PBE0-D3(BJ)//ωB97X-D3(BJ) predicts that F⁺ fragment ion production via e⁻ + RhF(NH2) → Rh(NH2) + F⁺ + 2e⁻ in the gas phase (remark: not checked against measurements; a ground state's spin is unsure) has a thermodynamic threshold (T = 0 K) of 21.64 eV. r2SCAN on r2SCAN+rVV10 geometries predicts that a C atom (bonded to H and 2 C, and to Ir of the surface; C-C 1.43 to 1.48 Å, C-surface Ir 2.28 Å) of intact adsorbed CpH on bare Ir(111) (coverage 0.98 per nm²) has a ground-state Bader charge of C of -0.16 e, a final-state Bader charge of C, including the core-hole charge of -1.16 e and a screening electrons gained by the adsorbate with the core hole (Bader count, which overstates charge transfer) of 0.85. LAK on r2SCAN geometries gives an O atom (bonded to 1 In, 1 Ga and 2 Zn at 1.87 to 2.22 Å) in amorphous indium gallium zinc oxide with an atomic ratio of In:Ga:Zn = 1:3:6 (defect-free quenched configuration #4) (remark: such values missed their lab check; a learned potential made the glass) an electric quadrupole coupling constant C_Q of the O-17 nucleus of 2.09 MHz. HSE06 on r2SCAN geometries predicts that In2O3 (cubic, Ia-3) with 6.25% Si occupancy of the In sublattice (1.9×10²¹ cm⁻³) (neutral dopants periodically arranged on sites of symmetry -3 with 6-fold oxygen coordination, undoped lattice constants from r2SCAN, SOC omitted) (remark: not checked against measurements; another form is close in energy, and other methods may prefer it) has a shift on doping of the fourth-lowest level into which the valence band edge splits of 0.103 eV and a spectral weight of the fourth-lowest level into which the valence band edge splits of 26 %. PBE0-D3(BJ) predicts that gaseous VCl3(NHtBu) has a total dipole moment of 4.26 D, a HOMO energy level of -7.46 eV, a calculated HOMO/LUMO gap, ΔE_H-L of 3.80 eV, a ZPE of 373.9 kJ mol⁻¹, a S°(298 K) of 485 J/(mol K) and a harmonic wavenumber of the most intense infrared absorption of 483 cm-1. r2SCAN+rVV10 gives a homoepitaxial Mo adatom at a close-packed step of Mo(110), Ru solute atoms sitting in every other site of the step edge (remark: the slab's magnetism may be an artefact; the added element's arrangement is assumed) a distance to the nearest Mo atom at the step's foot of 2.37 angstrom, a q_B at the foot of the step of -0.07 e and an absolute Hirshfeld spin magnetic moment at the base of the step of 0.01 μB. r2SCAN-D4/SMD//B3LYP-D4 gives the Ge wet-etch step modeled by Ge-Ge cleavage of the GeH2(GeH3)-GeH3 cluster with H3PO4 in water (reactants plus 3 explicit H2O, etchant conc. 1 M, direct non-adduct route) (remark: this method missed its lab check; the change with temperature is unreliable; ωB97M-V's barriers for Ge and SiGe are far above those from measured etch rates) a log10 k (Eyring, per bond, k in s⁻¹, 80 °C, 1 M etchant) of -13.3 and a log10 k (Eyring, per bond, k in s⁻¹, 160 °C, 1 M etchant) of -10.3. PBEsol ΔSCF on r2SCAN+rVV10 geometries gives a Sn atom (in C4H12N2Sn, which has no bond to the surface; bonded to 2 N) of reacted Sn(NMe2)4 (split into C4H12N2Sn (with no bond to the surface), C2H6N (on Si) and C3H9N (with CH3 from the slab, with no bond to the surface)) on α-cristobalite SiO2(101) with 2.4 OSiMe3 and 2.4 OH per nm² (coverage 0.61 per nm²) (remark: its lab check passed, but had no case like this; one of several forms of this termination; its calibration, in a metal, may not carry over; other products may be lower) a Sn 3d5/2 binding energy (referenced to the vacuum level of the adsorbate-free surface, calibrated to one measured line) of 489.82 eV.